[HSE06 ΔSCF on r2SCAN+rVV10 geometries] HfO2(001) (monoclinic, fluorinated, bridging F: 7.6 nm⁻²), F atom (in C5HF6O2; bonded to C; F-C 1.32 Å; one of 2 alike) of reacted hexafluoroacetylacetone (enol) (split into C5HF6O2 (on Hf) and H (on O)), adsorbate coverage of 0.95 per nm² (remark: not checked against measurements; one of several forms of this termination; the surface is metastable, as it has a lower form; other products may be lower): ΔEB(F 1s) vs. F bonded to C in gas-phase Hhfac, mean of 3 alike atoms = -0.33 eV
[LC-ωPBE-D3(BJ)/SMD//B3LYP-D4] H3PO4-induced splitting of SiF3-N(CH3)SiH3 (SiCN model cluster) at its Si–N bond under aqueous conditions, microsolvated by 3 extra waters, 1 mol/L etchant, associative route (remark: this method missed its lab check): relative Gibbs energy of intermediate 3 (adduct, 25 °C, separated reactants = 0) = -41.5 kJ mol⁻¹, ΔGPC relative to isolated reactants (T = 25 °C) = -63.3 kJ mol⁻¹
[rev-vdW-DF2] H* on Al-terminated RuAl(100) with O preadsorbed at a coverage of 22.3 nm⁻², 1.07 nm² surface supercell (remark: this method missed its lab check on clean surfaces; the surface itself rearranges; may include a further rebuilding of the surface; the clean surface was searched harder than the layer): shift in adsorption energy vs. the clean surface (positive if weaker) = 0.17 eV
[r2SCAN ΔSCF on r2SCAN+rVV10 geometries] dimerized Si(100) (2×1) with a monolayer of F, one on each dimer atom, N atom (in C2H6N; bonded to 2 C, and to Si of the surface) of reacted Sn(NMe2)4 (split into C6H18FN3Sn (with F from the slab, with no bond to the surface) and C2H6N (on Si)), adsorbate coverage of 0.85 per nm² (remark: not checked against measurements; other products may be lower): N 1s core-level shift relative to N bonded to 2 C and Sn in gas-phase Sn(NMe2)4 = 0.64 eV, N 1s core-level shift in the initial-state approximation, referenced to N bonded to 2 C and Sn in gaseous tetrakis(dimethylamino)tin = 1.96 eV, final-state (screening) part of the N 1s shift relative to N bonded to 2 C and Sn in gaseous Sn(NMe2)4 = -1.32 eV